Relaxed structures from a DFT study of O on P's site at the Ga core of the 30° Shockley partial in GaP (F-43m)

They can include metastable forms and reference structures, such as a clean host or a free molecule. Learned potentials proposed many of the starting structures, and made any amorphous part.

The defect in the perfect supercell (Ga288OP287, charge +1), relaxed in r2SCAN:
576
Lattice="20.0321 -18.8864 0 20.0321 18.8864 0 0 0 15.4207" pbc="T T T"
P 20.027 -16.53 -0.001
Ga 22.256 -15.74 -0.001
P 15.581 -13.382 -0.001
P 22.258 -13.379 -0.001
Ga 17.807 -12.593 0
Ga 24.485 -12.591 -0.001
P 11.13 -10.233 0
P 17.808 -10.232 0
P 24.487 -10.229 -0.001
Ga 13.356 -9.444 0
Ga 20.033 -9.444 0
Ga 26.712 -9.443 0
P 13.356 -7.083 0
P 20.034 -7.082 0
P 26.71 -7.082 -0.001
Ga 8.903 -6.297 0
Ga 15.582 -6.295 0
Ga 22.259 -6.295 0
Ga 28.929 -6.3 0.005
P 8.902 -3.936 0
P 15.583 -3.934 0
P 22.265 -3.934 0.001
Ga 4.447 -3.149 0
Ga 11.129 -3.148 0
Ga 17.809 -3.146 0
Ga 24.489 -3.146 0.001
P 4.449 -0.787 0
P 11.129 -0.786 0
P 17.807 -0.784 0
P 24.485 -0.787 0
P 37.825 -0.791 0
Ga 6.677 0.001 0
Ga 13.354 0.001 0
Ga 20.032 0.001 0.001
Ga 33.39 0.008 0.004
P 6.678 2.363 0
P 13.354 2.364 0
P 20.032 2.362 0
P 26.71 2.359 0
P 33.387 2.36 -0.001
Ga 22.257 3.148 0
Ga 28.936 3.142 0.001
Ga 35.614 3.145 0
Ga 8.903 3.151 -0.001
Ga 15.578 3.153 0
P 8.905 5.516 -0.001
P 15.577 5.518 -0.001
P 22.258 5.509 0
P 28.938 5.502 0.001
Ga 17.806 6.297 0
Ga 24.484 6.294 0.001
Ga 31.162 6.294 0
P 11.128 8.671 0
P 17.805 8.659 0
P 24.483 8.655 0
Ga 20.033 9.443 0
Ga 26.711 9.44 0
P 20.03 11.804 0
P 26.709 11.801 0
Ga 15.585 12.588 0.003
Ga 22.258 12.59 0
P 22.248 14.951 -0.001
Ga 18.921 -15.738 1.928
P 18.921 -13.378 1.927
P 25.596 -13.378 1.927
Ga 14.469 -12.593 1.927
Ga 21.147 -12.59 1.927
P 14.469 -10.233 1.927
P 21.148 -10.229 1.927
P 27.822 -10.23 1.928
Ga 10.017 -9.445 1.928
Ga 16.695 -9.444 1.927
Ga 23.374 -9.442 1.927
P 10.016 -7.084 1.928
P 16.696 -7.083 1.927
P 23.376 -7.08 1.926
P 30.048 -7.082 1.928
Ga 12.243 -6.296 1.928
Ga 18.921 -6.294 1.928
Ga 25.6 -6.295 1.928
Ga 32.271 -6.297 1.936
P 5.56 -3.937 1.927
P 12.242 -3.935 1.928
P 18.924 -3.933 1.929
P 25.632 -3.935 1.912
P 32.286 -3.943 1.865
Ga 7.787 -3.149 1.927
Ga 14.469 -3.147 1.929
Ga 21.15 -3.147 1.929
Ga 27.867 -3.146 1.91
Ga 34.501 -3.144 1.936
P 1.105 -0.789 1.925
P 7.788 -0.787 1.927
P 14.468 -0.785 1.928
P 21.147 -0.786 1.928
P 27.831 -0.793 1.918
P 34.499 -0.787 1.928
Ga 3.335 -0.002 1.926
Ga 10.015 0.001 1.927
Ga 16.693 0.003 1.928
Ga 23.372 0.001 1.928
Ga 30.061 -0.043 1.91
Ga 36.725 0.004 1.931
P 30.061 2.327 1.912
P 3.336 2.359 1.926
P 10.015 2.364 1.927
P 16.692 2.366 1.928
P 23.371 2.361 1.928
P 36.726 2.361 1.928
Ga 5.563 3.147 1.927
Ga 18.919 3.149 1.928
Ga 25.596 3.147 1.928
Ga 32.276 3.144 1.928
Ga 12.241 3.152 1.926
P 12.239 5.517 1.925
P 18.918 5.511 1.928
P 25.598 5.506 1.928
P 32.275 5.503 1.926
Ga 7.789 6.294 1.928
Ga 14.459 6.316 1.918
Ga 21.145 6.295 1.928
Ga 27.824 6.29 1.929
P 14.454 8.689 1.911
P 21.144 8.657 1.928
P 27.824 8.651 1.929
Ga 10.012 9.443 1.931
Ga 16.69 9.445 1.925
Ga 23.371 9.442 1.928
P 16.689 11.807 1.928
P 23.369 11.803 1.928
Ga 18.916 12.593 1.925
Ga 25.596 12.588 1.928
P 18.883 14.953 1.91
Ga 21.123 15.738 1.918
Ga 24.506 -3.148 3.847
Ga 31.158 -3.145 3.83
Ga 28.945 3.127 3.847
P 15.573 5.523 3.849
P 22.241 14.952 3.849
P 20.032 -16.525 3.855
Ga 22.259 -15.739 3.855
P 15.583 -13.378 3.855
P 22.259 -13.378 3.855
Ga 17.809 -12.589 3.855
Ga 24.484 -12.592 3.855
P 11.13 -10.234 3.855
P 17.809 -10.229 3.855
P 24.484 -10.23 3.855
Ga 13.356 -9.445 3.855
Ga 20.035 -9.442 3.855
Ga 26.708 -9.445 3.856
P 13.356 -7.084 3.855
P 20.037 -7.08 3.855
P 26.711 -7.084 3.855
Ga 8.902 -6.297 3.856
Ga 15.582 -6.295 3.855
Ga 22.262 -6.294 3.854
Ga 28.933 -6.301 3.857
P 8.899 -3.936 3.856
P 15.584 -3.933 3.856
P 22.277 -3.934 3.85
P 28.945 -3.94 3.851
P 35.608 -3.934 3.857
Ga 4.441 -3.149 3.852
Ga 11.127 -3.148 3.856
Ga 17.811 -3.145 3.857
P 4.447 -0.788 3.854
P 11.127 -0.786 3.855
P 17.807 -0.783 3.857
P 24.492 -0.789 3.852
P 31.17 -0.793 3.851
P 37.837 -0.786 3.856
Ga 0 0.002 3.855
Ga 6.675 -0.002 3.854
Ga 13.353 0.002 3.855
Ga 20.034 0.001 3.856
Ga 26.716 -0.004 3.853
Ga 33.392 0.004 3.857
P 6.675 2.36 3.855
P 13.352 2.365 3.854
P 20.032 2.363 3.857
P 26.715 2.354 3.852
P 33.39 2.361 3.855
Ga 8.901 3.146 3.855
Ga 22.258 3.148 3.857
Ga 15.576 3.158 3.852
Ga 35.616 3.15 3.856
P 8.901 5.508 3.855
P 22.257 5.508 3.857
P 28.942 5.491 3.85
Ga 11.126 6.295 3.855
Ga 17.802 6.298 3.854
Ga 24.484 6.293 3.857
Ga 31.163 6.292 3.854
P 11.127 8.658 3.856
P 17.801 8.66 3.853
P 24.483 8.654 3.857
Ga 13.35 9.446 3.855
Ga 20.029 9.445 3.853
Ga 26.711 9.438 3.857
P 13.353 11.808 3.857
P 20.026 11.807 3.853
P 26.709 11.8 3.857
Ga 15.579 12.592 3.857
Ga 22.254 12.591 3.854
Ga 17.802 15.742 3.855
Ga 18.922 -15.736 5.783
P 18.921 -13.377 5.783
P 25.596 -13.379 5.783
Ga 14.47 -12.59 5.783
Ga 21.147 -12.59 5.783
P 14.47 -10.23 5.783
P 21.147 -10.229 5.783
P 27.821 -10.231 5.783
Ga 10.017 -9.447 5.783
Ga 16.697 -9.442 5.783
Ga 23.372 -9.443 5.783
P 10.016 -7.086 5.783
P 16.697 -7.081 5.783
P 23.374 -7.082 5.783
P 30.048 -7.084 5.783
Ga 12.242 -6.297 5.783
Ga 18.924 -6.293 5.783
Ga 25.598 -6.297 5.783
Ga 32.269 -6.293 5.783
P 5.552 -3.936 5.783
P 12.242 -3.935 5.783
P 18.932 -3.932 5.783
P 25.609 -3.936 5.783
P 32.272 -3.933 5.783
Ga 7.782 -3.149 5.783
Ga 14.468 -3.146 5.783
Ga 21.162 -3.147 5.783
Ga 27.83 -3.147 5.783
Ga 34.495 -3.143 5.783
P 1.11 -0.787 5.783
P 7.786 -0.788 5.783
P 14.467 -0.784 5.783
P 21.152 -0.786 5.783
P 27.828 -0.79 5.783
P 34.502 -0.786 5.783
Ga 3.337 -0.001 5.783
Ga 10.014 -0.001 5.783
Ga 16.691 0.007 5.783
Ga 23.378 -0.003 5.783
Ga 30.051 -0.007 5.783
Ga 36.728 0.004 5.783
P 3.338 2.36 5.783
P 10.014 2.361 5.783
P 16.688 2.372 5.783
P 23.376 2.358 5.783
P 30.055 2.351 5.783
P 36.727 2.362 5.783
Ga 5.564 3.146 5.783
Ga 12.239 3.148 5.783
Ga 25.602 3.142 5.783
Ga 32.278 3.148 5.783
Ga 18.917 3.151 5.783
P 12.239 5.511 5.783
P 18.915 5.513 5.783
P 25.6 5.502 5.783
P 32.277 5.506 5.783
Ga 7.789 6.293 5.783
Ga 14.463 6.3 5.783
Ga 21.142 6.297 5.783
Ga 27.829 6.279 5.782
P 27.826 8.643 5.783
P 14.464 8.662 5.783
P 21.14 8.659 5.783
Ga 10.013 9.441 5.783
Ga 16.691 9.444 5.783
Ga 23.368 9.443 5.783
P 16.691 11.806 5.783
P 23.366 11.805 5.783
Ga 18.917 12.593 5.783
Ga 25.594 12.589 5.783
P 18.912 14.953 5.783
Ga 21.14 15.739 5.783
P 20.032 -16.525 7.71
Ga 22.259 -15.739 7.71
P 15.583 -13.378 7.71
P 22.259 -13.378 7.711
Ga 17.809 -12.589 7.711
Ga 24.484 -12.592 7.71
P 11.13 -10.234 7.711
P 17.809 -10.229 7.711
P 24.484 -10.23 7.71
Ga 13.356 -9.445 7.711
Ga 20.035 -9.442 7.711
Ga 26.708 -9.445 7.71
P 13.356 -7.084 7.71
P 20.037 -7.08 7.711
P 26.711 -7.084 7.711
Ga 8.902 -6.297 7.71
Ga 15.582 -6.295 7.71
Ga 22.262 -6.294 7.711
Ga 28.933 -6.301 7.709
P 8.899 -3.936 7.71
P 15.584 -3.933 7.709
P 22.277 -3.934 7.715
P 28.945 -3.94 7.715
P 35.608 -3.934 7.708
Ga 4.441 -3.149 7.714
Ga 11.127 -3.148 7.71
Ga 17.811 -3.145 7.708
Ga 24.506 -3.148 7.719
Ga 31.159 -3.145 7.736
P 4.447 -0.788 7.712
P 11.127 -0.786 7.71
P 17.807 -0.783 7.709
P 24.492 -0.789 7.714
P 31.17 -0.793 7.715
P 37.837 -0.786 7.71
Ga 0 0.002 7.71
Ga 6.675 -0.002 7.711
Ga 13.354 0.002 7.711
Ga 20.034 0.001 7.709
Ga 26.716 -0.004 7.713
Ga 33.392 0.004 7.709
P 6.675 2.36 7.711
P 13.352 2.365 7.711
P 20.032 2.363 7.709
P 26.715 2.354 7.714
P 33.39 2.361 7.711
Ga 8.901 3.146 7.711
Ga 22.258 3.148 7.709
Ga 28.945 3.127 7.719
Ga 15.576 3.158 7.714
Ga 35.616 3.15 7.71
P 8.901 5.508 7.71
P 15.573 5.524 7.717
P 22.257 5.509 7.709
P 28.942 5.491 7.715
Ga 11.126 6.295 7.71
Ga 17.802 6.298 7.712
Ga 24.484 6.293 7.709
Ga 31.163 6.292 7.711
P 11.127 8.658 7.71
P 17.801 8.66 7.712
P 24.483 8.654 7.709
Ga 13.35 9.446 7.711
Ga 20.029 9.445 7.712
Ga 26.711 9.438 7.708
P 13.353 11.808 7.708
P 20.026 11.807 7.712
P 26.709 11.8 7.709
Ga 15.579 12.592 7.709
Ga 22.254 12.591 7.712
P 22.241 14.952 7.717
Ga 17.802 15.742 7.711
Ga 18.921 -15.738 9.637
P 18.921 -13.378 9.638
P 25.596 -13.378 9.639
Ga 14.469 -12.593 9.639
Ga 21.147 -12.59 9.638
P 14.469 -10.233 9.639
P 21.148 -10.229 9.639
P 27.822 -10.23 9.638
Ga 10.017 -9.445 9.637
Ga 16.695 -9.444 9.638
Ga 23.374 -9.442 9.639
Ga 30.044 -9.443 9.634
P 10.016 -7.084 9.637
P 16.696 -7.083 9.638
P 23.376 -7.08 9.639
P 30.048 -7.082 9.638
Ga 12.243 -6.296 9.638
Ga 18.921 -6.294 9.638
Ga 25.601 -6.295 9.638
Ga 32.271 -6.297 9.629
P 5.56 -3.937 9.638
P 12.242 -3.935 9.637
P 18.924 -3.933 9.637
Ga 7.787 -3.149 9.638
Ga 14.469 -3.147 9.637
Ga 21.15 -3.147 9.637
Ga 34.501 -3.144 9.629
P 1.105 -0.788 9.64
P 7.788 -0.787 9.638
P 14.468 -0.785 9.638
P 21.147 -0.786 9.637
P 27.831 -0.793 9.648
P 34.499 -0.787 9.638
Ga 3.335 -0.002 9.639
Ga 10.015 0.001 9.639
Ga 16.693 0.003 9.637
Ga 23.372 0.001 9.638
Ga 36.725 0.004 9.634
P 3.336 2.359 9.639
P 10.015 2.364 9.639
P 16.692 2.366 9.638
P 23.372 2.361 9.637
P 36.726 2.361 9.637
Ga 5.563 3.147 9.638
Ga 18.919 3.149 9.637
Ga 25.596 3.147 9.637
Ga 32.276 3.144 9.638
Ga 12.24 3.152 9.639
P 12.239 5.517 9.64
P 18.918 5.511 9.637
P 25.598 5.506 9.637
P 32.275 5.503 9.639
Ga 7.789 6.295 9.637
Ga 14.459 6.316 9.647
Ga 21.145 6.295 9.637
Ga 27.824 6.29 9.637
P 21.144 8.657 9.637
P 27.824 8.651 9.637
Ga 16.69 9.445 9.641
Ga 23.371 9.442 9.637
P 16.689 11.807 9.637
P 23.369 11.803 9.637
Ga 18.916 12.593 9.641
Ga 25.596 12.588 9.637
Ga 21.123 15.738 9.647
P 25.632 -3.935 9.654
P 32.286 -3.943 9.701
Ga 27.868 -3.146 9.656
Ga 30.062 -0.043 9.655
P 30.061 2.327 9.654
P 14.454 8.689 9.655
P 18.884 14.953 9.655
P 20.027 -16.53 11.566
Ga 22.256 -15.74 11.567
P 15.581 -13.382 11.567
P 22.258 -13.379 11.566
Ga 17.807 -12.593 11.566
Ga 24.485 -12.591 11.566
P 11.13 -10.233 11.565
P 17.808 -10.232 11.566
P 24.487 -10.229 11.567
Ga 13.356 -9.444 11.566
Ga 20.033 -9.444 11.566
Ga 26.712 -9.443 11.566
P 13.356 -7.083 11.565
P 20.034 -7.082 11.566
P 26.71 -7.082 11.567
Ga 8.903 -6.297 11.565
Ga 15.582 -6.295 11.565
Ga 22.259 -6.295 11.565
Ga 28.929 -6.3 11.561
P 8.902 -3.936 11.565
P 15.583 -3.934 11.565
P 22.265 -3.934 11.565
P 28.995 -3.945 11.614
P 35.537 -3.943 11.59
Ga 4.447 -3.149 11.566
Ga 11.129 -3.148 11.565
Ga 17.809 -3.146 11.565
Ga 24.489 -3.146 11.565
P 4.449 -0.787 11.566
P 11.129 -0.786 11.566
P 17.807 -0.784 11.565
P 24.485 -0.787 11.566
P 31.191 -0.84 11.614
P 37.825 -0.791 11.566
Ga 6.677 0.001 11.566
Ga 13.354 0.001 11.566
Ga 20.032 0.001 11.565
Ga 26.707 0.002 11.568
Ga 33.39 0.007 11.561
P 6.678 2.363 11.566
P 13.354 2.364 11.566
P 20.032 2.362 11.565
P 26.71 2.359 11.566
P 33.388 2.36 11.567
Ga 22.257 3.148 11.565
Ga 28.936 3.142 11.564
Ga 35.614 3.145 11.565
Ga 8.903 3.151 11.566
Ga 15.578 3.153 11.566
P 8.904 5.516 11.566
P 15.577 5.518 11.566
P 22.258 5.509 11.565
P 28.938 5.502 11.565
Ga 11.129 6.301 11.568
Ga 17.806 6.297 11.566
Ga 24.484 6.294 11.565
Ga 31.162 6.294 11.565
P 11.128 8.671 11.566
P 17.805 8.659 11.565
P 24.483 8.655 11.565
Ga 20.033 9.443 11.565
Ga 26.711 9.44 11.565
Ga 13.338 9.48 11.591
P 20.03 11.804 11.565
P 26.709 11.801 11.565
P 13.338 11.878 11.589
Ga 15.585 12.588 11.563
Ga 22.258 12.59 11.566
P 22.248 14.951 11.567
Ga 17.766 15.742 11.591
Ga 20.027 18.884 11.568
Ga 31.248 -3.209 11.712
Ga 18.907 -15.755 13.493
P 18.913 -13.391 13.493
P 25.605 -13.367 13.493
Ga 14.469 -12.591 13.493
Ga 21.141 -12.598 13.493
P 14.469 -10.232 13.493
P 21.144 -10.235 13.493
P 27.844 -10.201 13.493
Ga 10.017 -9.445 13.493
Ga 16.695 -9.443 13.493
Ga 23.37 -9.446 13.493
Ga 30.077 -9.408 13.493
P 10.016 -7.084 13.493
P 16.695 -7.082 13.493
P 23.371 -7.084 13.493
P 30.076 -7.011 13.493
Ga 12.243 -6.296 13.493
Ga 18.921 -6.294 13.493
Ga 25.594 -6.297 13.493
Ga 32.272 -6.118 13.493
P 5.56 -3.936 13.493
P 12.242 -3.935 13.493
P 18.924 -3.933 13.493
P 25.6 -3.936 13.493
O 32.272 -3.93 13.492
Ga 34.326 -3.206 13.493
Ga 7.788 -3.149 13.493
Ga 14.469 -3.147 13.493
Ga 21.15 -3.146 13.493
Ga 27.816 -3.146 13.493
P 1.109 -0.787 13.493
P 7.789 -0.787 13.493
P 14.468 -0.785 13.493
P 21.146 -0.786 13.493
P 27.824 -0.788 13.493
P 34.442 -0.838 13.493
Ga 3.339 0.002 13.493
Ga 10.016 0 13.493
Ga 16.693 0.003 13.493
Ga 23.37 0.001 13.493
Ga 30.044 0.005 13.493
Ga 36.702 -0.04 13.493
P 36.706 2.331 13.493
P 3.341 2.364 13.493
P 10.016 2.363 13.493
P 16.692 2.366 13.493
P 23.371 2.361 13.493
P 30.051 2.358 13.493
Ga 12.241 3.149 13.493
Ga 18.918 3.149 13.493
Ga 25.595 3.148 13.493
Ga 32.275 3.149 13.493
Ga 5.569 3.154 13.493
P 12.241 5.514 13.493
P 18.918 5.51 13.493
P 25.597 5.507 13.493
P 32.275 5.507 13.493
Ga 7.801 6.313 13.493
Ga 14.464 6.303 13.493
Ga 21.145 6.295 13.493
Ga 27.824 6.29 13.493
P 14.466 8.673 13.493
P 21.144 8.656 13.493
P 27.824 8.651 13.493
Ga 16.697 9.445 13.493
Ga 23.371 9.442 13.493
P 16.691 11.806 13.493
P 23.37 11.803 13.493
Ga 18.92 12.587 13.493
Ga 25.597 12.589 13.493
P 18.904 14.949 13.493
Ga 21.138 15.74 13.493
Ga 31.246 -3.207 15.277
P 28.994 -3.945 15.372
P 35.536 -3.943 15.396
P 31.191 -0.839 15.372
Ga 26.707 0.002 15.418
Ga 11.129 6.301 15.418
Ga 13.338 9.48 15.395
P 13.338 11.879 15.397
Ga 17.765 15.742 15.395
Ga 20.028 18.884 15.418
